DFT (PBEsol) run on monoclinic RuPSe(010) surface in P21/c, 5.9 Å film finished: E_vac − E_CBM = 4.72 eV
DFT (PBEsol) run on Sr2AuZn3 in Fmmm, Ga substituting for Zn (site 2 of 2), 1 in 18 finished: substitution energy E_sub = -0.44 eV
r2SCAN+D3(BJ) run on orthorhombic InB3N3P in Amm2 (remark: doubtful) finished: N(E) within ~0.4 eV of E_F = 0.189 states/eV per atom
DFT (PBEsol) run on tetragonal MgHf4Zr5 in P4/mmm finished: N(E) within ~0.4 eV of E_F = 1.229 states/eV per atom